Calculated properties

## beta-Si3N4, Mg–O complex (Mg_Si–O_N), charge state -1, at the N site with 3 Si neighbors at 1.73 Å
r2SCAN results
Si Bader charge (one atom, 2.2 Å from the defect center): 3.11 e
Si Bader charge (one atom, 2.3 Å from the defect center): 3.11 e
average Bader charge of 3 N atoms 2.4 Å from the defect center: -2.29 e
N Bader charge (one atom, 2.7 Å from the defect center): -2.32 e
average Bader charge of 2 N atoms 3.0 Å from the defect center: -2.31 e
average Bader charge of 2 N atoms 3.1 Å from the defect center: -2.31 e

## α-quartz SiO2, F–Hf complex (F_O–Hf_Si), q = -1
r2SCAN results
Si Bader charge (one atom, 2.3 Å from the defect center): 1.96 e
O Bader charge (one atom, 2.3 Å from the defect center): -1.45 e
O Bader charge (one atom, 2.4 Å from the defect center): -1.45 e
O Bader charge (one atom, 2.8 Å from the defect center): -1.49 e
O Bader charge (one atom, 3.1 Å from the defect center): -1.63 e
O Bader charge (one atom, 3.2 Å from the defect center): -1.61 e